At the GGA-PBE level, MgPd2PtN3F3 (space group Pm) (remark: doubtful: the cell and its end members may not have kept one structure) shows an energy of mixing ΔE_mix (reference states: MgPt3N3F3 and MgPd3N3F3, both in space group Pm) of -71.05 meV atom⁻¹.